Computed values

formula	symmetry	case	functional	maximum local spin moment [μB]	largest orbital moment magnitude on any atom [μB]
RuTlF6(11-20) surface	R-3m	3.9 Å film	r²SCAN+SOC	2.171	0.033